Computed values

Calculations on Li2MnFeAs2O8 (Pmc21) with DFT (PBE) (remark: not the ground state) yield a ρ$_{calc}$ of 4.068 g/cm³, an a of 6.164 Å, a b-axis lattice constant of 4.951 Å, a c of 10.77 Å, an average distance from Mn to its 6 nearest neighbors of 2.214 Å and an average distance from Fe to its 6 nearest neighbors of 2.179 Å.
With DFT (PBE), we obtain for Sn$_{3}$SiGeC$_{3}$ (#160) a ρ$_{calc}$ of 5.852 g/cm³, an average nearest-neighbor distance ⟨d$_{NN}$⟩ of 2.111 Å, an a of 7.267 Å, a c of 9.175 Å, an average distance from Ge to its 4 nearest neighbors of 2.441 Å and an average distance from C to its 4 nearest neighbors of 2.199 Å.
With DFT (PBE), we obtain for SnSi3C4 (P-43m) a ρ$_{calc}$ of 4.409 g/cm³, an average nearest-neighbor distance ⟨d$_{NN}$⟩ of 1.953 Å, an a of 4.555 Å, an average distance from Si to its 4 nearest neighbors of 1.929 Å and an average distance from Sn to its 4 nearest neighbors of 2.117 Å.
With DFT (PBEsol), we obtain for ScAl$_{3}$Ga$_{4}$O$_{12}$ (#146) a ρ$_{calc}$ of 5.210 g/cm³, an average nearest-neighbor distance ⟨d$_{NN}$⟩ of 1.903 Å, an a of 4.964 Å, a c of 26.74 Å, an average distance from Al to its 6 nearest neighbors of 1.936 Å and an average distance from Sc to its 6 nearest neighbors of 2.078 Å.
With r2SCAN meta-GGA, we obtain for Ta$_{2}$NbWO$_{8}$ (#2) a ρ$_{calc}$ of 9.174 g/cm³, an average nearest-neighbor distance ⟨d$_{NN}$⟩ of 1.993 Å, an a of 4.955 Å, a b-axis lattice constant of 5.644 Å, a c of 5.705 Å and an average distance from Nb to its 6 nearest neighbors of 2.071 Å.
Calculations on AlInPAs (#6) with DFT (PBEsol) yield a ρ$_{calc}$ of 4.281 g/cm³, an average nearest-neighbor distance ⟨d$_{NN}$⟩ of 2.445 Å, an a of 5.764 Å, a b-axis lattice constant of 4.081 Å, a c of 8.169 Å and a conventional unit cell angle β of 90.00 degrees.
With rev-vdW-DF2, we obtain for CoBr$_{2}$Cl (#63) a ρ$_{calc}$ of 4.417 g/cm³, an average nearest-neighbor distance ⟨d$_{NN}$⟩ of 2.316 Å, an a of 10.87 Å, a b-axis lattice constant of 6.062 Å, a c of 5.800 Å and an average distance from Cl to its 2 nearest neighbors of 2.234 Å.
With DFT (PBE), we obtain for BaSr3Sn4O12 (P-42m) a ρ$_{calc}$ of 6.354 g/cm³, an average nearest-neighbor distance ⟨d$_{NN}$⟩ of 2.197 Å, an a of 5.776 Å, a c of 8.358 Å, an average distance from Sr to its 8 nearest neighbors of 2.758 Å and an average distance from Ba to its 8 nearest neighbors of 2.806 Å.
In the lab, Rb2PdCl6 (Fm-3m) shows a = 9.87 Å (cubic). Calculations on vacancy-ordered double perovskite Rb$_{2}$PdCl$_{6}$ with DFT (PBEsol) yield a ρ$_{calc}$ of 3.404 g/cm³, an average nearest-neighbor distance ⟨d$_{NN}$⟩ of 2.579 Å, an a of 9.852 Å and an average distance from Rb to its 12 nearest neighbors of 3.486 Å.
Calculations on In$_{10}$Al$_{2}$AsPSb$_{10}$ (#1) with DFT-LDA yield a ρ$_{calc}$ of 5.544 g/cm³, an average nearest-neighbor distance ⟨d$_{NN}$⟩ of 2.676 Å, an a of 8.931 Å, a b-axis lattice constant of 9.988 Å, a c of 9.989 Å and an average distance from P to its 4 nearest neighbors of 2.585 Å.
With PBE+D3(BJ), we obtain for Mo$_{2}$SeS$_{3}$ (#8) a ρ$_{calc}$ of 5.681 g/cm³, an average nearest-neighbor distance ⟨d$_{NN}$⟩ of 2.419 Å, an a of 11.02 Å, a b-axis lattice constant of 6.364 Å, a c of 7.103 Å and a conventional unit cell angle β of 120.5 degrees.
With DFT (PBEsol), we obtain for Na$_{4}$BrCl$_{3}$ (#221) a ρ$_{calc}$ of 2.493 g/cm³, an average nearest-neighbor distance ⟨d$_{NN}$⟩ of 2.850 Å, an a of 5.701 Å, an average distance from Cl to its 6 nearest neighbors of 2.850 Å and an average distance from Br to its 6 nearest neighbors of 2.850 Å.
With DFT-LDA, we obtain for Cd$_{2}$Zn$_{2}$TeSe$_{3}$ (#160) a ρ$_{calc}$ of 5.819 g/cm³, an average nearest-neighbor distance ⟨d$_{NN}$⟩ of 2.505 Å, an a of 4.160 Å, a c of 41.12 Å, an average distance from Te to its 4 nearest neighbors of 2.676 Å and an average distance from Se to its 4 nearest neighbors of 2.524 Å.
In experiments on BaZrO3 (cubic, Pm-3m), the density is 6.26 g/cm³ (theoretical (X-ray) density). With DFT (PBE), we obtain for BaZrO$_{3}$ (#74) a ρ$_{calc}$ of 6.042 g/cm³, an average nearest-neighbor distance ⟨d$_{NN}$⟩ of 2.282 Å, an a of 5.990 Å, a b-axis lattice constant of 8.471 Å, a c of 5.991 Å and an average distance from Ba to its 8 nearest neighbors of 2.977 Å.
In experiments on Nb2O5 (phase not stated), the density is 4.55 g/cm³. With r2SCAN meta-GGA, we obtain for Nb$_{2}$O$_{5}$ (#8) a ρ$_{calc}$ of 4.915 g/cm³, an average nearest-neighbor distance ⟨d$_{NN}$⟩ of 1.915 Å, an a of 12.68 Å, a b-axis lattice constant of 7.003 Å, a c of 7.157 Å and a conventional unit cell angle β of 122.1 degrees.
Calculations on La$_{3}$YN$_{4}$ (#221) with DFT (PBE) yield a ρ$_{calc}$ of 6.566 g/cm³, an average nearest-neighbor distance ⟨d$_{NN}$⟩ of 2.609 Å, an a of 5.218 Å, an average distance from La to its 6 nearest neighbors of 2.609 Å and an average distance from Y to its 6 nearest neighbors of 2.609 Å.
With DFT (PBEsol), we obtain for AlInB$_{4}$N$_{3}$P$_{3}$ (#8) a ρ$_{calc}$ of 4.002 g/cm³, an average nearest-neighbor distance ⟨d$_{NN}$⟩ of 1.776 Å, an a of 11.63 Å, a b-axis lattice constant of 3.040 Å, a c of 7.790 Å and a conventional unit cell angle β of 105.4 degrees.
With DFT (PBE), we obtain for AgAuAs2O6 (C2/c) a ρ$_{calc}$ of 4.740 g/cm³, an average nearest-neighbor distance ⟨d$_{NN}$⟩ of 1.780 Å, an a of 12.77 Å, a b-axis lattice constant of 11.97 Å, a c of 5.067 Å and a conventional unit cell angle β of 94.90 degrees.
With DFT (PBE), we obtain for NaLiNb$_{2}$O$_{6}$ (#146) a ρ$_{calc}$ of 4.402 g/cm³, an average nearest-neighbor distance ⟨d$_{NN}$⟩ of 1.960 Å, an a of 5.394 Å, a c of 14.00 Å, an average distance from Li to its 6 nearest neighbors of 2.230 Å and an average distance from Na to its 6 nearest neighbors of 2.424 Å.
Calculations on PdCo$_{2}$S$_{4}$ (#227) with DFT (PBEsol) yield a ρ$_{calc}$ of 5.589 g/cm³, an average nearest-neighbor distance ⟨d$_{NN}$⟩ of 2.232 Å, an a of 9.428 Å and an average distance from Pd to its 4 nearest neighbors of 2.292 Å.
With r2SCAN meta-GGA, we obtain for Hf$_{4}$Zr$_{2}$C$_{5}$N (#8) a ρ$_{calc}$ of 10.74 g/cm³, an average nearest-neighbor distance ⟨d$_{NN}$⟩ of 2.300 Å, an a of 10.88 Å, a b-axis lattice constant of 3.283 Å, a c of 9.289 Å and a conventional unit cell angle β of 115.2 degrees.
Calculations on Zr$_{4}$Si$_{5}$Ge$_{3}$ (#8) with DFT (PBEsol) yield a ρ$_{calc}$ of 5.937 g/cm³, an average nearest-neighbor distance ⟨d$_{NN}$⟩ of 2.591 Å, an a of 7.442 Å, a b-axis lattice constant of 7.389 Å, a c of 7.589 Å and a conventional unit cell angle β of 104.2 degrees.
With DFT (PBEsol), we obtain for InGaSc$_{2}$O$_{6}$ (#146) a ρ$_{calc}$ of 5.404 g/cm³, an average nearest-neighbor distance ⟨d$_{NN}$⟩ of 2.017 Å, an a of 5.272 Å, a c of 14.18 Å and an average distance from Sc to its 6 nearest neighbors of 2.120 Å.
Calculations on Ca3Ag3As2P (P-62m) with DFT (PBEsol) yield a ρ$_{calc}$ of 5.723 g/cm³, an average nearest-neighbor distance ⟨d$_{NN}$⟩ of 2.774 Å, an a of 7.054 Å, a c of 4.206 Å, an average distance from As to its 9 nearest neighbors of 2.906 Å and an average distance from P to its 9 nearest neighbors of 2.772 Å.
Calculations on Cd$_{4}$SeS$_{3}$ (#215) with DFT (PBEsol) yield a ρ$_{calc}$ of 5.059 g/cm³, an average nearest-neighbor distance ⟨d$_{NN}$⟩ of 2.544 Å, an a of 5.897 Å, an average distance from S to its 4 nearest neighbors of 2.534 Å and an average distance from Se to its 4 nearest neighbors of 2.615 Å.
Calculations on CoTc$_{3}$ (#221) with DFT (PBE) yield a ρ$_{calc}$ of 10.94 g/cm³, an average nearest-neighbor distance ⟨d$_{NN}$⟩ of 2.665 Å, an a of 3.768 Å, an average distance from Tc to its 12 nearest neighbors of 2.665 Å and an average distance from Co to its 12 nearest neighbors of 2.665 Å.
Calculations on ZrNb$_{3}$B$_{8}$ (#191) with DFT (PBE) yield a ρ$_{calc}$ of 6.641 g/cm³, an average nearest-neighbor distance ⟨d$_{NN}$⟩ of 2.017 Å, an a of 6.251 Å, a c of 3.373 Å, an average distance from Zr to its 12 nearest neighbors of 2.479 Å and an average distance from Nb to its 12 nearest neighbors of 2.467 Å.
With PBE+D3(BJ), we obtain for Sb$_{4}$SeS$_{3}$Te$_{2}$ (#6) a ρ$_{calc}$ of 5.763 g/cm³, an average nearest-neighbor distance ⟨d$_{NN}$⟩ of 2.815 Å, an a of 6.991 Å, a b-axis lattice constant of 4.034 Å, a c of 9.654 Å and a conventional unit cell angle β of 103.8 degrees.
Calculations on Cd$_{4}$Ca$_{4}$As$_{3}$PCl$_{4}$ (#187) with DFT (PBE) yield a ρ$_{calc}$ of 3.612 g/cm³, an average nearest-neighbor distance ⟨d$_{NN}$⟩ of 2.694 Å, an a of 9.393 Å, a c of 6.062 Å, an average distance from As to its 5 nearest neighbors of 2.853 Å and an average distance from P to its 5 nearest neighbors of 2.798 Å.
Calculations on PdPtSn$_{8}$ (#21) with r2SCAN meta-GGA yield a ρ$_{calc}$ of 8.616 g/cm³, an average nearest-neighbor distance ⟨d$_{NN}$⟩ of 2.798 Å, an a of 6.473 Å, a b-axis lattice constant of 11.60 Å, a c of 6.423 Å and an average distance from Pt to its 8 nearest neighbors of 2.810 Å.
Calculations on Zr$_{2}$CN (#123) with DFT (PBEsol) yield a ρ$_{calc}$ of 7.066 g/cm³, an average nearest-neighbor distance ⟨d$_{NN}$⟩ of 2.304 Å, an average distance from N to its 6 nearest neighbors of 2.305 Å and an average distance from C to its 6 nearest neighbors of 2.305 Å.
Calculations on Zn3CdTe4 (P-43m) with DFT (PBE) yield a ρ$_{calc}$ of 5.505 g/cm³, an average nearest-neighbor distance ⟨d$_{NN}$⟩ of 2.702 Å, an a of 6.274 Å, an average distance from Cd to its 4 nearest neighbors of 2.818 Å and an average distance from Zn to its 4 nearest neighbors of 2.685 Å.